When NdPO4 (space group P6222) (at 300 K) is calculated with r2SCAN, the lattice thermal conductivity within one 100 nm grain (a) is 2.7 W/(m K), the lattice thermal conductivity within one 100 nm grain (b) is 2.7 W/(m K) and the lattice thermal conductivity within one 100 nm grain (c) is 4.6 W/(m K).
We ran HSE06 + SOC on CB electrons in BiAgSCl2 (space group Cmcm) and found that its highest power factor over relaxation time (300 K) is 6.5 ×10¹⁰ W/(m K² s), its highest power factor over relaxation time (600 K) is 14 ×10¹⁰ W/(m K² s) and its highest power factor over relaxation time (900 K) is 21 ×10¹⁰ W/(m K² s).
We ran r²SCAN and HSE06 on Cu3ZnO6H6Cl2 (space group R-3m) and found that its electronic permittivity is 3.22, its ionic permittivity is 3.84, its refractive index is 1.79, its birefringence is 0.023, its reflectance below the gap is 0.081 and its electronic polarisability is 19.2 Å³ per formula unit.
We ran r²SCAN and r²SCAN+rVV10 on MoO2(HPO4)·H2O (space group P21/m) (remark: has imaginary modes) and found that its electronic permittivity is 2.89, its refractive index is 1.70, its birefringence is 0.171, its reflectance below the gap is 0.067, its electronic polarisability is 12.7 Å³ per formula unit and its highest polar longitudinal frequency is 3752 cm-1.
When Bi6ZnO16S2 (space group C2) is calculated with r2SCAN, the strongest infrared line is 1060 cm-1, the strongest infrared line's intensity is 2809 km/mol, the total infrared intensity is 21155 km/mol and the highest polar longitudinal frequency is 1191 cm-1.
When Ba7ZrB6O18 (space group R-3) (at 300 kelvin) is calculated with r2SCAN, the lattice thermal conductivity is 1.0 W/(m K), the isotopically pure lattice thermal conductivity is 1.0 W/(m K), the lattice thermal conductivity in 100 nm grains is 0.90 W/(m K), the lattice thermal diffusivity is 0.53 mm²/s, the isochoric heat capacity is 1.92 MJ/(m³ K) and the heat capacity weighted anharmonic linewidth percent of frequency is 3.8.
We ran r²SCAN + SOC on CB electrons in Al2O3 (space group Pbcn) and found that its highest power factor over relaxation time (300 K) is 2.6 ×10¹⁰ W/(m K² s), its highest power factor over relaxation time (600 K) is 7.1 ×10¹⁰ W/(m K² s) and its highest power factor over relaxation time (900 K) is 13 ×10¹⁰ W/(m K² s).
We ran r²SCAN and r²SCAN+rVV10 on Zn(H2PO2)2 (space group Pmma) and found that its electronic permittivity is 2.69, its ionic permittivity is 2.50, its refractive index is 1.64, its birefringence is 0.010, its reflectance below the gap is 0.059 and its electronic polarisability is 10.6 Å³ per formula unit.
We ran r²SCAN and r²SCAN+rVV10 on Cd3Mg2Se5 (space group I-4m2) and found that its highest polar longitudinal frequency is 320 cm-1.
When monoclinic ferroelectric Sn2P2S6 (at 300 kelvin) is calculated with r²SCAN+rVV10, the lattice thermal conductivity (a) is 0.78 W/(m K), the lattice thermal conductivity (b) is 0.63 W/(m K) and the lattice thermal conductivity (c) is 0.61 W/(m K). As measured, Sn2P2S6 (Pc) has a thermal conductivity of 0.5 W/(m K) (single crystal, 298 K, component along Cartesian axis 1).
We ran r²SCAN+rVV10 on Tl2TeCl6 (space group Fm-3m) (remark: has imaginary modes; without LO-TO splitting) and found that its highest zone-center phonon is 305 cm⁻¹.
When Sn3PdRh2Y3 (space group P-62m) is calculated with PBEsol + SOC, the electron phonon coupling lambda is 0.30, the three lowest branches share of lambda is 30 %, the superconducting temperature is 0.00 K, the superconducting temperature anisotropic is 0.00 K, the Sommerfeld coefficient with phonon enhancement is 12 mJ/(K² mol of formula units) and the states of both spins at Fermi level is 0.42 per eV per atom.
When hole-type charge carriers in LiAlSiO4·H2O (space group Pna2_1) is calculated with r²SCAN + SOC (remark: The holes are so heavy that they may hop rather than move in bands, which the calculation assumes), the highest power factor over relaxation time (300 K) is 9.7 ×10¹⁰ W/(m K² s), the highest power factor over relaxation time (600 K) is 12 ×10¹⁰ W/(m K² s) and the highest power factor over relaxation time (900 K) is 12 ×10¹⁰ W/(m K² s).
We ran HSE06 + SOC on CB electrons in Zn7MgO8 (space group P3m1) and found that its Seebeck coefficient at 600 K (doping 1e+18 per cm³) is -416 μV/K, its Seebeck coefficient at 600 K (doping 1e+19 per cm³) is -224 μV/K and its Seebeck coefficient at 600 K (doping 1e+20 per cm³) is -76 μV/K.
We ran r2SCAN on pyrite-type MgO2 and found that its electronic permittivity is 2.85, its ionic permittivity is 3.43, its refractive index is 1.69, its birefringence is 0.000, its reflectance below the gap is 0.065 and its electronic polarisability is 2.57 Å³ per formula unit.
When SrPdO5As (space group C2/c) is calculated with r2SCAN (remark: has imaginary modes; may be too low, without LO-TO splitting), the highest phonon frequency is 837 cm-1.
When double perovskite TaInSr2O6 (at 300 kelvin) is calculated with r2SCAN, the lattice thermal conductivity (a) is 4.0 W/(m K), the lattice thermal conductivity (b) is 3.9 W/(m K) and the lattice thermal conductivity (c) is 4.2 W/(m K).
We ran r²SCAN+U on VF2 (space group P42/mnm) (at 300 K) and found that its median free path (heat carriers) is 22 nm, its median speed (heat carriers) is 2.9 km/s and its median lifetime (heat carriers) is 6.7 ps.
When InSbSe (space group Cm) is calculated with r²SCAN + SOC, the undoped conductivity over relaxation time (best conducting, 600 K) is 6e-05 ×10¹⁸ per Ω m s, the undoped conductivity over relaxation time (best conducting, 900 K) is 0.0048 ×10¹⁸ per Ω m s, the undoped conductivity over relaxation time (second, 600 K) is 3.7e-05 ×10¹⁸ per Ω m s, the undoped conductivity over relaxation time (second, 900 K) is 0.0035 ×10¹⁸ per Ω m s, the undoped conductivity over relaxation time (third, 600 K) is 3.7e-05 ×10¹⁸ per Ω m s and the undoped conductivity over relaxation time (third, 900 K) is 0.0033 ×10¹⁸ per Ω m s.
We ran r2SCAN on Tb2O7Se2 (space group P4_2/ncm) (at 300 kelvin) and found that its lattice thermal conductivity (a) is 2.4 W/(m K), its lattice thermal conductivity (b) is 2.4 W/(m K) and its lattice thermal conductivity (c) is 3.8 W/(m K).
When Mg3Fe3P4O16 (space group P1) is calculated with r²SCAN+U and HSE06, the static dielectric constant is 5.9.
We ran r2SCAN on SrNaP3O9 (space group P-1) and found that its vibrational free energy (50 K) is 92 meV/atom, its vibrational free energy (100 K) is 90 meV/atom, its vibrational free energy (200 K) is 82 meV/atom, its vibrational free energy (298 K) is 67 meV/atom, its vibrational free energy (600 K) is -11 meV/atom and its vibrational free energy (1000 K) is -165 meV/atom.
When TaO2 (space group Pbca) is calculated with r2SCAN, the mean phonon frequency is 362 cm-1, the Debye temperature of the mean phonon frequency is 694 K, the widest phonon gap is 18 cm-1, the zero point energy is 67.2 meV/atom and the isochoric specific heat at 298 K is 0.267 J/(g K).
We ran r²SCAN+rVV10 on BaTeS3 (space group Pnma) and found that its mean linear thermal expansion (100 K) is 17.2 ppm/K, its mean linear thermal expansion (200 K) is 19.7 ppm/K, its mean linear thermal expansion (300 K) is 20.0 ppm/K, its mean linear thermal expansion (400 K) is 20.0 ppm/K and its mean linear thermal expansion (500 K) is 21.0 ppm/K.
We ran r²SCAN + SOC on Li2MgPb (space group Fm-3m) (remark: The undoped crystal's own electrons and holes change the coefficient by 10 μV/K or more up to 10²¹ per cm³ at 300 K, up to 10²¹ at 600 K and up to 10²¹ at 900 K, and the second set's often at heavier doping and lower temperature too. Those values hang on the overlap, and on giving electrons and holes the same relaxation time. r2SCAN can close a real gap. HSE06 gives these bands no gap) and found that its undoped carriers of each sign (300 K) is 2.8e+21 per cm³, its undoped carriers of each sign (600 K) is 2.8e+21 per cm³ and its undoped carriers of each sign (900 K) is 2.8e+21 per cm³.
When MnSr6N5 (space group P6_3/mcm) is calculated with r2SCAN, the mean on site force constant (Sr) is 100 N/m, the mean on site force constant (Mn) is 423 N/m and the mean on site force constant (N) is 129 N/m.
We ran r2SCAN on RhAuO2 (space group P6_3/mmc) (at 600 kelvin) and found that its lattice thermal conductivity within one 100 nm grain (a) is 21 W/(m K), its lattice thermal conductivity within one 100 nm grain (b) is 21 W/(m K) and its lattice thermal conductivity within one 100 nm grain (c) is 12 W/(m K).
When SrZn2N2 (space group P-3m1) is calculated with HSE06 + SOC, the undoped conductivity over relaxation time (900 K) is 0.00021 ×10¹⁸ per Ω m s.
We ran r²SCAN + SOC on Mo2Er2C3 (space group C2/m) (remark: The undoped crystal's own electrons and holes change the coefficient by 10 μV/K or more up to 10²¹ per cm³ at 300 K, up to 10²¹ at 600 K and up to 10²¹ at 900 K, and the second set's often at heavier doping and lower temperature too. Those values, of which some even have their sign reversed, hang on the overlap, and on giving electrons and holes the same relaxation time. r2SCAN can close a real gap) and found that its undoped Seebeck coefficient (300 K) is -10 μV/K, its undoped Seebeck coefficient (600 K) is -15 μV/K and its undoped Seebeck coefficient (900 K) is -15 μV/K.
We ran r2SCAN on Al2GeTe4 (space group I-4) (remark: signs depend on the cell's orientation) and found that its second-harmonic coefficient (d31) is 18.1 pm/V and its second-harmonic coefficient (d14) is -3.37 pm/V.
When HgIBr (space group Cmc2_1) is calculated with r²SCAN+rVV10, the mean on site force constant (Hg) is 99 N/m, the mean on site force constant (I) is 66 N/m and the mean on site force constant (Br) is 60 N/m.
When MgBaO2 (space group P3_121) is calculated with r2SCAN, the refractive indices for light polarised (across c) is 1.837 and the refractive indices for light polarised (along c) is 1.858.